According to PET-OMAD-S (machine-learned potential), the (110) surface of Ta8Ag [#139] (13.6-Å-thick slab) has an E_surf of 2.84 J/m2.
According to hybrid DFT (HSE06), the (010) surface of Ta5Rh [Cmmm] (20.3 Å film) (remark: doubtful: it includes the strain energy of another functional's geometry) has an E_surf of 3.06 J/m2.
At the DFT-PBEsol level, the (010) surface of AgBi2S3F [P21/m] (9.8 Å film) shows an E_surf of 0.41 J/m2.
At the DFT (r2SCAN) level, the (11-20) surface of TaWMo4Al2 [#166] (6.6-Å-thick slab) shows an E_surf of 2.45 J/m2.
At the DFT (r2SCAN) level, the (010) surface of ScGaN2 [#8] (8.4-Å-thick slab) shows an E_surf of 1.49 J/m2.
According to r2SCAN+D3(BJ)-ATM+SOC, the (010) surface of CuGe2As3 [#9] (11.9-Å-thick slab) (remark: doubtful: it includes the strain energy of another functional's geometry) has an E_surf of 0.85 J/m2.
According to EAM (force field), the (11-20) surface of Co3PtNi2 [#156] (7.7-Å-thick slab) has an E_surf of 2.27 J/m2.
According to optB88-vdW, the (100) surface of CaPdAuAg [#119] (8.3-Å-thick slab) (remark: doubtful: it includes the strain energy of another functional's geometry) has an E_surf of 1.09 J/m2.
According to DFT-PBEsol, the (100) surface of SrLaAgSe3 [#11] (15.3-Å-thick slab) has an E_surf of 0.77 J/m2.
According to DFT-PBEsol, the (10-11) surface of Ta3C2 [#167] (9.0-Å-thick slab) has an E_surf of 3.64 J/m2.
According to MACE-MPA-0 (machine-learned potential), the (10-10) surface of TiPd7Cu4 [#164] (7.4-Å-thick slab) has an E_surf of 1.40 J/m2.
At the AM05 level, the (110) surface of LaZrPd2 [#123] (9.5-Å-thick slab) (remark: doubtful: it includes the strain energy of another functional's geometry) shows an E_surf of 1.21 J/m2.
At the hybrid DFT (HSE06) level, the (110) surface of Sr2ZnPAs [#36] (4.1-Å-thick slab) shows an E_surf of 0.66 J/m2.
According to MACE-MPA-0 (machine-learned potential), the (010) surface of Ni3AgSn2Sb [Cm] (10.3 Å film) has an E_surf of 0.85 J/m2.
According to hybrid DFT (HSE06), the (110) surface of NaSrAs [#216] (7.6-Å-thick slab) has an E_surf of 0.56 J/m2.
According to rev-vdW-DF2, the (110) surface of Ni2CuAl3 [#123] (8.2-Å-thick slab) (remark: doubtful: it includes the strain energy of another functional's geometry) has an E_surf of 1.58 J/m2.
According to MEAM (force field), the (001) surface of TiCo [#63] (7.9-Å-thick slab) has an E_surf of 2.40 J/m2.
At the HISS level, the (010) surface of gadolinium monosilicide [#62] (7.7-Å-thick slab) (remark: doubtful: it includes the strain energy of another functional's geometry) shows an E_surf of 1.09 J/m2.
At the hybrid DFT (HSE06) level, the (100) surface of BaMg2AuAg [#107] (6.7-Å-thick slab) (remark: doubtful: it includes the strain energy of another functional's geometry) shows an E_surf of 0.65 J/m2.
At the BEEF-vdW level, the (110) surface of V2Pt3Zn [#123] (7.7-Å-thick slab) (remark: doubtful: it includes the strain energy of another functional's geometry) shows an E_surf of 2.19 J/m2.
At the TM level, the (11-20) surface of ScAu2Zn2Ga [P-3m1] (8.9 Å film) (remark: doubtful: it includes the strain energy of another functional's geometry) shows an E_surf of 1.28 J/m2.
At the MACE-MPA-0 (machine-learned potential) level, the (010) surface of Rh2CoCu2Al5 [#38] (6.3-Å-thick slab) shows an E_surf of 1.47 J/m2.
According to DFT-PBEsol, the (100) surface of BaS3 [Aea2] (10.3 Å film) has an E_surf of 0.29 J/m2.
At the DFT (LDA) level, the (11-20) surface of ZrTiB4 [#191] (6.2-Å-thick slab) (remark: doubtful: it includes the strain energy of another functional's geometry) shows an E_surf of 4.20 J/m2.